{"compound": "Si2N2O", "space_group": "Cmc21", "system": "Zn on Si's site, net spin 2 μB at charge 0 and 1 μB at charge -1, in a metastable form at charge -1", "method": "DFT (r2SCAN)", "remark": "this method missed its lab check", "ε(0/-) − E_v [eV]": 0.69, "E_c − ε(0/-) [eV]": 4.94}
{"compound": "amorphous Al2O3 with 7.2 OH/nm²", "system": "reaction O-H* + HfCl4 → O-HfCl3* + HCl at a full inhibitor layer of butylphosphonic acid (bound by BuPO3H2 + OH* → PC4H10O3* + H2O; 5.4 per nm²), less one molecule per cell,, 10 Pa gas pressure, 1.11 nm² cell", "method": "transition-state theory on optB88-vdW//r²SCAN+rVV10", "remark": "not checked against measurements; from a constrained structure, not a true saddle; one patch of a glass that a learned potential made; the products lie above the transition state; the reference layer relaxed to a lower form; the slab has a lower form; the top may be a constrained point on the way into the layer; with estimated vibrations", "log10(net TOF / s⁻¹) at 150 °C, without competing reactions": -0.9, "log10(net TOF / s⁻¹) at 250 °C, without competing reactions": -0.4, "log10(net TOF / s⁻¹) at 350 °C, without competing reactions": -0.1}